PBE+D3(BJ) run on CuSeS (space group Pmn21) (remark: doubtful: it includes the strain energy of another functional's geometry) finished: E_mix (ref. CuS2 and CuSe2, both Pnnm) = 13.80 meV/atom